Calculated properties

* CrPtPd₆ (space group P4/mmm, No. 123): MS-B86bl density of electronic states g(E) within roughly 0.2 eV on either side of the Fermi level 1.304 states/eV per atom, spin polarisation in the vicinity of the Fermi level 36.75 %, maximum site-projected spin moment 3.103 μ_B
* CoNi₄Al₅ (space group P3m1, No. 156), ε_biax = -2.4% in the (0001) plane: HSE density of electronic states g(E) within roughly 0.2 eV on either side of the Fermi level 0.310 states/eV per atom, spin polarisation in the vicinity of the Fermi level -18.63 %, maximum site-projected spin moment 1.802 μ_B
* SrAl₂SnO₆ (space group P4/mmm, No. 123): r²SCAN density of electronic states g(E) within roughly 0.2 eV on either side of the Fermi level 0.159 states/eV per atom
* Au7Cu (space group Cmmm): HISS (remark: doubtful: it relaxed to a cell whose proportions differ from the given one's by over 8%) density of electronic states g(E) within roughly 0.2 eV on either side of the Fermi level 0.201 states/eV per atom
* La₃In₂Ga (space group P3̄m1, No. 164), +1.6% biaxial (112̄0) strain at constant perpendicular cell length: HSE density of electronic states g(E) within roughly 0.2 eV on either side of the Fermi level 0.354 states/eV per atom, strain energy per atom 5.784 meV atom⁻¹, average in-plane stress (tensile positive) 1.893 GPa
* Ba₂Mg₄GaSn₃ (space group P4̄m2, No. 115), uniaxial [001] strain of +1%: optB88-vdW density of electronic states g(E) within roughly 0.2 eV on either side of the Fermi level 0.370 states/eV per atom
* ZrRh8 (space group I4/mmm): r²SCAN density of electronic states g(E) within roughly 0.2 eV on either side of the Fermi level 1.274 states/eV per atom
* Ru₃Ir₂Ni₂ (space group R3̄m, No. 166), ε_biax = +2% in the (101̄0) plane: r²SCAN density of electronic states g(E) within roughly 0.2 eV on either side of the Fermi level 1.270 states/eV per atom, average in-plane stress (tensile positive) 11.09 GPa
* Ti₄CoAg (space group P4/mmm, No. 123): r²SCAN density of electronic states g(E) within roughly 0.2 eV on either side of the Fermi level 0.588 states/eV per atom, spin polarisation in the vicinity of the Fermi level 7.42 %, maximum site-projected spin moment 1.163 μ_B
* Ru₄Ga (space group I4/m, No. 87): N12 density of electronic states g(E) within roughly 0.2 eV on either side of the Fermi level 1.260 states/eV per atom
* manganese aluminum (space group P4/mmm, No. 123), uniaxial [110] strain of -1.5%: OFR2 density of electronic states g(E) within roughly 0.2 eV on either side of the Fermi level 0.503 states/eV per atom, mean magnitude of the group velocity on the Fermi surface 4.986 10⁵ m/s, spin polarisation in the vicinity of the Fermi level -35.80 %, maximum site-projected spin moment 2.466 μ_B, strain energy per atom -1.728 meV atom⁻¹, stress along the uniaxial loading direction (positive for tension) -2.368 GPa; vs lab value: unstrained MnAl (τ, P4/mmm): ordered moment = 1.94 μB (for Mn)
* Sc3As2Se (space group P-3m1), on the lattice of Sc3As2S: r²SCAN density of electronic states g(E) within roughly 0.2 eV on either side of the Fermi level 0.269 states/eV per atom, G_VRH 67.39 GPa, VRH Young's modulus 166.9 GPa, C11 192.0 GPa, C12 56.55 GPa, C13 72.54 GPa